With LAK with a full core hole on r2SCAN geometries, we obtain for an O atom (neighbours Ga at 1.86 Å (which has 4 O), In at 2.12 Å (5 O), In at 2.14 Å (5 O); 2.19 Å from the defect) at an O vacancy (charge +2; the missing O was bonded to 1 In and 2 Ga; nearest metals Ga at 1.8 Å, Ga at 2.3 Å, In at 2.5 Å, In at 3.1 Å and In at 3.4 Å) in amorphous In-Ga oxide (In:Ga = 1:1) (1 eV broadening, energy scale calibrated to ZnO's measured peak) (remark: such values missed their lab check; a learned potential made the glass) an O K-edge absorption onset at a cross section of 0.25 Mb of 531.90 eV, an O K-edge XAS centroid (528–548 eV) of 538.36 eV, an E_peak (O K-edge XAS, peak 1 of 2) of 533.4 eV and a photon energy of O K-edge absorption peak 2 of 2 of 545.1 eV.
Calculations on an O atom (of a hydroxyl; neighbours Ga at 1.88 Å (which has 4 O), In at 2.23 Å (6 O); H at 0.992 Å; 0.99 Å from the defect) at interstitial H (charge +1; as a hydroxyl; nearest metals Ga at 2.5 Å, Ga at 2.5 Å, In at 2.8 Å, In at 2.8 Å and Ga at 3.2 Å) in amorphous InGaZnO4 (1 eV broadening, energy scale calibrated to ZnO's measured peak) with LAK with a full core hole on r2SCAN geometries (remark: such values missed their lab check; a learned potential made the glass; includes a lasting rearrangement of the glass) yield an O K-edge absorption onset at a cross section of 0.25 Mb of 533.41 eV, an O K-edge XAS centroid (528–548 eV) of 539.64 eV, an E_peak (O K-edge XAS, peak 1 of 3) of 534.6 eV, a photon energy of O K-edge absorption peak 2 of 3 of 539.2 eV and a position of the 3rd of 3 oxygen K-edge X-ray absorption peaks of 545.4 eV.
With r2SCAN with a full core hole, we obtain for an O atom (neighbours In at 2.03 Å (which has 5 O), In at 2.06 Å (5 O), In at 2.12 Å (5 O)) in indium zinc oxide (amorphous, 5 In per 1 Zn) (quenched sample no. 5, free of defects, convolved with a 1 eV broadening function, energies calibrated on the observed peak of ZnO) (remark: such values missed their lab check; a learned potential made the glass) an O K-edge absorption onset at a cross section of 0.25 Mb of 531.47 eV, an O K-edge XAS centroid (528–548 eV) of 538.52 eV, an E_peak (O K-edge XAS, peak 1 of 2) of 533.1 eV and a photon energy of O K-edge absorption peak 2 of 2 of 538.1 eV.
With r2SCAN with a full core hole, we obtain for an O atom (neighbours Ga at 1.93 Å (which has 5 O), Zn at 2.00 Å (5 O), Zn at 2.01 Å (4 O), Zn at 2.06 Å (4 O)) in gallium zinc oxide (amorphous, 1 Ga per 1 Zn) (quenched sample no. 2, free of defects, convolved with a 1 eV broadening function, energies calibrated on the observed peak of ZnO) (remark: such values missed their lab check; a learned potential made the glass) an O K-edge absorption onset at a cross section of 0.25 Mb of 532.42 eV, an O K-edge XAS centroid (528–548 eV) of 538.90 eV, an E_peak (O K-edge XAS, peak 1 of 3) of 534.5 eV, a photon energy of O K-edge absorption peak 2 of 3 of 537.0 eV and a position of the 3rd of 3 oxygen K-edge X-ray absorption peaks of 543.7 eV.
With r2SCAN with half a core hole, we obtain for the O atom (of those within 4 Å) whose 1s level changes most at an O vacancy (charge +2) in indium zinc oxide (amorphous, 1 In per 1 Zn) (remark: such values missed their lab check; a learned potential made the glass; some sites aren't minima in HSE06; some sites include a lasting rearrangement of the glass) an arithmetic mean of the oxygen K-edge onsets of 32 sites (defined at 0.25 Mb, 1 eV spectral broadening, energy axis calibrated with the measured ZnO peak) of 531.19 eV, a photon energy at which the O K-edge absorption cross-section rises to 0.25 Mb (lowest of 32 sites, 1 eV broadening, calibrated on the experimental ZnO peak) of 530.00 eV, an O K-edge XANES onset energy (maximum across 32 sites, 0.25 Mb cross-section criterion, 1 eV broadening, energy scale aligned with the measured ZnO peak) of 531.97 eV, an O K-edge NEXAFS onset scatter (1σ, N = 32 sites) of 0.44 eV, a site-averaged oxygen K-edge X-ray absorption onset for the 9 atoms bound to 2 indium and 2 zinc (taken at 0.25 Mb after 1 eV broadening and calibration to the experimental peak of ZnO) of 531.29 eV and a mean O K-edge absorption onset over the 4 sites bonded to 3 In (cross-section threshold 0.25 Mb, 1 eV broadening, calibrated to the measured ZnO peak) of 530.85 eV.
Calculations on an O atom (neighbours Ga at 1.85 Å (which has 5 O), Ga at 1.87 Å (5 O), In at 2.11 Å (6 O)) in amorphous In-Ga-Zn oxide (In:Ga:Zn = 1:2:1) (defect-free, quenched sample 7, 1 eV broadening, energy scale calibrated to ZnO's measured peak) with LAK with a full core hole on r2SCAN geometries (remark: such values missed their lab check; a learned potential made the glass) yield an O K-edge absorption onset at a cross section of 0.25 Mb of 532.69 eV, an O K-edge XAS centroid (528–548 eV) of 539.05 eV, an E_peak (O K-edge XAS, peak 1 of 3) of 534.5 eV, a photon energy of O K-edge absorption peak 2 of 3 of 538.4 eV and a position of the 3rd of 3 oxygen K-edge X-ray absorption peaks of 541.0 eV.
Calculations on an O atom (neighbours Zn at 2.01 Å (which has 4 O), In at 2.14 Å (5 O), In at 2.14 Å (5 O), In at 2.37 Å (5 O)) in amorphous multicomponent oxide with In, Ga and Zn cations in a mole ratio of 2:1:3 (quenched sample no. 2, free of defects, convolved with a 1 eV broadening function, energies calibrated on the observed peak of ZnO) with r2SCAN with half a core hole (remark: such values missed their lab check; a learned potential made the glass) yield an O K-edge absorption onset at a cross section of 0.25 Mb of 531.49 eV, an O K-edge XAS centroid (528–548 eV) of 538.13 eV, an E_peak (O K-edge XAS, peak 1 of 2) of 533.1 eV and a photon energy of O K-edge absorption peak 2 of 2 of 538.6 eV.
Calculations on an O atom (of a hydroxyl; neighbours Ga at 1.85 Å (which has 4 O), Zn at 2.20 Å (4 O), In at 2.22 Å (5 O); H at 1.015 Å; 1.01 Å from the defect) at interstitial H (charge +1; as a hydroxyl; nearest metals Ga at 2.5 Å, In at 2.7 Å, Zn at 2.7 Å, Zn at 2.7 Å and Zn at 2.9 Å) in amorphous multicomponent oxide with In, Ga and Zn cations in a mole ratio of 1:1:2 (broadening of 1 eV, energy axis shifted so the ZnO peak matches experiment) with LAK with a full core hole on r2SCAN geometries (remark: such values missed their lab check; a learned potential made the glass) yield an O K-edge absorption onset at a cross section of 0.25 Mb of 533.38 eV, an O K-edge XAS centroid (528–548 eV) of 539.96 eV and an E_peak of the O K-edge absorption (single peak) of 539.4 eV.